Computed values

A Ga atom (bonded to 4 O; to 5 O without the defect; 3.62 Å from the defect) at interstitial H (charge -1; as H on metal; nearest metals Ga at 1.7 Å, Zn at 1.7 Å, Ga at 2.4 Å, In at 2.9 Å and In at 2.9 Å) in a-InGaZnO (In:Ga:Zn = 3:2:1) was studied in r²SCAN (remark: such values missed their lab check; a learned potential made the glass; usually not the lowest form at this charge), where its ⁷¹Ga quadrupolar coupling constant C_Q equals 12.4 MHz and its electric field gradient asymmetry parameter equals 0.43. Pt solute atom at the [1-10]-axis Σ11 symmetric tilt CSL boundary on the (113) plane of fcc Rh (one impurity atom per 0.84 nm²) was studied in RPBE (remark: only its sign in r2SCAN was checked against measurements), where its solute-induced change in the work of separation per solute atom in the Rice-Wang model, lowest-energy site on either fracture surface (negative = embrittling) equals -0.24 eV. Within r²SCAN, P at the coincidence interface of Cu(111) with Ti-terminated TiN(111) (substituting on the most open Cu site, one solute atom per 0.66 nm², matched at 4:3 surface cells, rotated by 30°, TiN strained by -2.4% and -2.4%) (remark: not checked against measurements; an idealized interface, with no sites tried inside the TiN) is found to have an energy of the segregated solute minus that of the solute on a substitutional site in bulk Cu of -0.70 eV. Within DFT-LDA, AbC AcB-stacked ZrSSe on SnSe2, with ZrSSe ordered Se-Zr-S from the bottom (stacking listed bottom to top, anions in uppercase, layers strained to a common in-plane lattice constant) (remark: not checked against measurements) is found to have a valence band maximum with respect to the top-surface vacuum level of -5.826 eV and a CBM energy referenced to the top-surface vacuum level of -5.379 eV. Within HSE, an O vacancy near the o-HfO2(100)/a-SiO2 interface (0.4 Å into the orthorhombic HfO2 from interface 2, at a site bonded to 2 Hf, Fermi level at the VBM of orthorhombic HfO2, against O2 molecules) (remark: one site in one model; not checked against measurements) is found to have a defect formation energy in charge state +2 of -2.81 eV, a defect formation energy in charge state +1 of 1.89 eV, a defect formation energy in charge state 0 of 6.48 eV, a defect formation energy in charge state -1 of 11.90 eV and a defect formation energy in charge state -2 of 17.07 eV. Within PBEsol on rescaled r²SCAN geometries, Cl trapped at a vacancy of W in WC in P-6m2 (remark: not checked against measurements; the small cell strains the interstitial, raising its energy) is found to have a log10 of the vacancy-to-host-atom ratio at which half of the chlorine is trapped at 100 °C of -90.4, a log10 of the vacancy-to-host-atom ratio at which half of the chlorine is trapped at 400 °C of -50.3 and a log10 of the vacancy-to-host-atom ratio at which half of the chlorine is trapped at 800 °C of -31.7. solid Mn(C3HF4)(CO)5 (C3HF4 has SMILES FC(F)=[C-]C(F)F) (molecular crystal, space group P21/c, 4 formula units per primitive cell) was studied in rev-vdW-DF2 (remark: this method missed its lab check on differences between like compounds; this functional's sublimation energies depend on the pseudopotentials), where its energy of sublimation in the static-lattice approximation equals 82.3 kJ/mol, its latent heat of sublimation at 298 K equals 77.2 kJ/mol, its crystal dissociation energy into unrelaxed monomers equals 84.7 kJ/mol and its energy change on relaxing an isolated molecule from its crystal geometry equals -2.4 kJ/mol. Within GGA-PBEsol, the band of the C-C stretch of CH bonded to two C and Ru (the lower in wavenumber of 2 such; one mode per cell) at the reacting site after the step RuCp2 → Ru(C5H5)* + C5H5* on Ta(110) (clean) (1.2 nm² per periodic cell) (remark: such values missed their lab check in r2SCAN+rVV10; the product may have lower forms) is found to have a harmonic frequency ω of 1115 cm^-1. The band of the S-H stretch of SH bonded to Ge (one mode per cell) on (SH + H)/Ge(100)-(2×1) with one pair on every dimer and all pairs oriented alike along the row (1.3 nm² per periodic cell) was studied in GGA-PBEsol, where its harmonic frequency ω equals 2578 cm^-1. Within HSE, the complex formed by a H interstitial and a Mg-on-Al substitution in rhombohedral AlLaO3 in R-3c (lowest-energy structure taken separately for each charge) (remark: rough, as the host's stress is far from linear; it may have changed its form; not checked against measurements) is found to have a defect level E(0/-2) − E_v in the most stable orientation, uniaxially stressed along [100] to +1% strain of 4.371 eV. gaseous CHF2I (name: difluoroiodomethane) was studied in binary-encounter-Bethe (BEB) theory on G0W0 levels//ωB97X-D3(BJ) (remark: not checked against measurements), where its electron impact energy at maximum σ_ion equals 78 eV. Within GGA-PBEsol, the band of the Zn-O stretch of OH bonded to two Zn (one mode per cell) at the reacting site after the step O-AlCl2* + H2O → O-AlCl(OH)* + HCl (earlier: AlCl3 monomer binds at O-H and loses Cl as HCl) on a-InGaZnO4 (6.9 OH/nm²) (1.2 nm² per periodic cell) (remark: not checked against measurements; one small patch, and a learned potential made the glass; the product may have lower forms; less sure, as it couples to atoms that were held; rough, from few k-points) is found to have a sum of the two in-plane components of the infrared intensity per cell of 20 km/mol.